Computed values

According to DFT (r2SCAN), V2Mn3Si (space group Cmmm) has an elastic stiffness C44 of 118 GPa, an elastic stiffness C55 of 114 GPa and an elastic stiffness C66 of 63.5 GPa.

According to r2SCAN+rVV10, Zr2Te4O11Cl2 (space group P-1) has an elastic stiffness C11 of 115 GPa, an elastic stiffness C12 of 24.7 GPa, an elastic stiffness C13 of 32.5 GPa, an elastic stiffness C22 of 41.5 GPa, an elastic stiffness C23 of 20.6 GPa and an elastic stiffness C33 of 121 GPa.

According to r2SCAN+U, triclinic MgCr₂O₂(PO₄)₂ (space group P-1) has an elastic stiffness C45 of 10.4 GPa, an elastic stiffness C46 of 6.4 GPa and an elastic stiffness C56 of 0.1 GPa.

At the DFT (r2SCAN) level, hexagonal Zr₂Mn₃Si (space group P6₃/mmc) shows an elastic stiffness C11 of 192 GPa, an elastic stiffness C12 of 20.5 GPa, an elastic stiffness C13 of 36.8 GPa, an elastic stiffness C33 of 210 GPa and an elastic stiffness C44 of 83.4 GPa.

According to DFT (r2SCAN), SrLa2Sn9 (space group P4/mmm) has an elastic stiffness C11 of 82.0 GPa, an elastic stiffness C12 of 40.9 GPa, an elastic stiffness C13 of 41.3 GPa, an elastic stiffness C33 of 79.9 GPa, an elastic stiffness C44 of 33.6 GPa and an elastic stiffness C66 of 35.8 GPa.

At the DFT (r2SCAN) level, Hf4Zn2In5 (space group P2/m) shows an elastic stiffness C44 of 73.3 GPa, an elastic stiffness C55 of 51.8 GPa, an elastic stiffness C66 of 76.8 GPa, an elastic stiffness C15 of -1.0 GPa, an elastic stiffness C25 of 6.6 GPa and an elastic stiffness C35 of -0.8 GPa.

According to r2SCAN+rVV10, orthorhombic Bi₃Se₄ (space group Cmmm) has an elastic stiffness C44 of 12.3 GPa, an elastic stiffness C55 of 29.2 GPa and an elastic stiffness C66 of 12.5 GPa.

According to r2SCAN+rVV10, monoclinic C₅H₃AgO₃ (space group P2₁/c) has an elastic stiffness C44 of 17.3 GPa, an elastic stiffness C55 of 8.6 GPa, an elastic stiffness C66 of 10.9 GPa, an elastic stiffness C15 of 10.7 GPa, an elastic stiffness C25 of -1.4 GPa and an elastic stiffness C35 of -1.5 GPa.

According to DFT (r2SCAN), monoclinic CaYRu₂Si₄ (space group Pm) has an elastic stiffness C44 of 69.3 GPa, an elastic stiffness C55 of 47.7 GPa, an elastic stiffness C66 of 72.9 GPa, an elastic stiffness C15 of -6.8 GPa, an elastic stiffness C25 of 16.4 GPa and an elastic stiffness C35 of -14.4 GPa.

According to DFT (r2SCAN), tetragonal Mn₂Co₂Pd₂GaAl (space group P-4m2) has an elastic stiffness C11 of 286 GPa, an elastic stiffness C12 of 61.3 GPa, an elastic stiffness C13 of 130 GPa, an elastic stiffness C33 of 218 GPa, an elastic stiffness C44 of 112 GPa and an elastic stiffness C66 of 43.3 GPa.

At the DFT (r2SCAN) level, LuAlB4 (space group Pbam) shows an elastic stiffness C11 of 525 GPa, an elastic stiffness C12 of 74.3 GPa, an elastic stiffness C13 of 40.6 GPa, an elastic stiffness C22 of 524 GPa, an elastic stiffness C23 of 46.8 GPa and an elastic stiffness C33 of 355 GPa.

At the DFT (r2SCAN) level, orthorhombic Ti₂Co₃Al (space group Cmmm) shows an elastic stiffness C44 of 116 GPa, an elastic stiffness C55 of 114 GPa and an elastic stiffness C66 of 102 GPa.

At the DFT (r2SCAN) level, orthorhombic NbCrP (space group Pnma) shows an elastic stiffness C11 of 384 GPa, an elastic stiffness C12 of 162 GPa, an elastic stiffness C13 of 106 GPa, an elastic stiffness C22 of 349 GPa, an elastic stiffness C23 of 141 GPa and an elastic stiffness C33 of 372 GPa.

At the DFT (r2SCAN) level, rhombohedral Mg₂Co₃P (space group R-3m) shows an elastic stiffness C11 of 276 GPa, an elastic stiffness C12 of 80.1 GPa, an elastic stiffness C13 of 73.9 GPa, an elastic stiffness C33 of 309 GPa, an elastic stiffness C44 of 79.9 GPa and an elastic stiffness C14 of 14.1 GPa.

At the r2SCAN+rVV10 level, orthorhombic La₄AuTe₃ (space group Cmmm) shows an elastic stiffness C44 of 14.9 GPa, an elastic stiffness C55 of 49.9 GPa and an elastic stiffness C66 of 16.9 GPa.

According to r2SCAN+rVV10, C16H12N2O4PbS (space group P-1) has an elastic stiffness C45 of -3.6 GPa, an elastic stiffness C46 of -2.3 GPa and an elastic stiffness C56 of 2.8 GPa.